{"formula": "tetragonal lithium indium disulfide", "sg": "I4_1/amd, no. 141", "xc": "MPB, on r2SCAN with the gap of HSE06", "remark": "the shortest wavelength that was tried", "shortest wavelength with anomalous dispersion in a waveguide [nm]": 742}
{"formula": "monoclinic La3WO7", "sg": "P2_1/m, no. 11", "xc": "Meep, on r2SCAN+U with the gap of HSE06", "ER of the wire-grid polarizer (WGP) at 365 nm [dB]": 0.7, "WGP transmittance at 365 nm [%]": 95}